First-principles data

Within r2SCAN with the gap of HSE06, with independent particles, HfGe2N4 in P4_122 is found to have an optical constant k of the film at 532 nm of 0.04 and a refractive index n of the film at 532 nm of 2.74.
ThZrGe2NbN7 in Cmm2 was studied in r2SCAN with the gap of HSE06, with independent particles, where its optical constant k of the film at 532 nm equals 0.00 and its refractive index n of the film at 532 nm equals 2.70.